Calculated properties

* Sc4In3N7 (space group Imm2), O substituting for N (site 3 of 7), 1 in 14: hybrid DFT (HSE06) (remark: doubtful) net spin moment of the cell 0.000 μB, largest spin moment on one atom 0.000 μB
* Pd2AsTe(11-20) surface (space group P-6m2, No. 187), 9.9 Å film: optB86b-vdW work function 4.94 eV
* Ni2SiO4 spinel, substitutional Nb impurity at the Ni site (Nb_Ni), 1 in 8: DFT (r2SCAN) lattice constant a 8.137 Å, mean distance from the doped site to its 6 nearest neighbours 2.096 Å, change in volume per atom 3.569 %
* Y18AgPd11Cu6 (space group P31m, No. 157): DFT (r2SCAN) lattice constant a 8.560 Å, lattice constant c 12.12 Å
* Ru4Sb3AsS4 (space group P1, No. 1): hybrid DFT (HSE06) computed band gap 1.65 eV
* β-Cr2N, substitutional Mn impurity at the Cr site (Mn_Cr), 1 in 18: r²SCAN+rVV10 (remark: doubtful) spin polarisation near the Fermi level 3.03 %, largest spin moment on one atom 3.111 μB
* Mo3Ru2Ni (space group P-6m2), (11-20) surface, 4.1 Å film: r²SCAN+rVV10 (remark: doubtful) density of states within about 0.2 eV of the Fermi level 1.062 states/eV per atom
* Al2NP (space group Pmn21, No. 31), neutral H interstitial (H_i), 32-atom cell: LMBJ (remark: doubtful: the moment doesn't fit the electron count, so bands are partly filled on this k-mesh) net spin moment of the cell 0.556 μB, largest spin moment on one atom 0.072 μB
* Cu2Bi2O2SSe (space group P4mm, No. 99): rVV10 (remark: doubtful) hole mass (harmonic mean over directions) 0.675 m_e
* WTiO4(100) surface (space group P21212, No. 18), 9.3 Å film: DFT (LDA) electron affinity 5.47 eV
* Fe3Pt4Ni2(100) surface (space group C2/m, No. 12), 7.8 Å film: r²SCAN+rVV10 (remark: doubtful) spin polarisation near the Fermi level -47.24 %
* Ti3Cu(110) surface (space group P4/mmm, No. 123), 8.1 Å film: DFT (r2SCAN) mean distance to the nearest neighbour 2.616 Å, distance between the film's outermost nuclei 6.016 Å, shortest distance between two atoms 2.561 Å
* Cu2SiTe3 (space group Imm2), (100) surface, 6.3 Å film: DFT (r2SCAN) work function 5.23 eV
* Hf5Mn4Ga (space group P4/mmm): DFT (PBEsol) transverse speed of sound in a polycrystal 2.260 km/s, elastic Debye temperature 300.6 K
* Ti2In2N (space group R-3m, No. 166), neutral In antisite on the Ti site (In_Ti), 35-atom cell, from the pure elements: hybrid DFT (HSE06) (remark: doubtful: it includes the strain energy of another functional's geometry) formation energy 3.34 eV
* PtZn3, (100) film, about 8 Å thick: DFT (r2SCAN) computed band gap 0.00 eV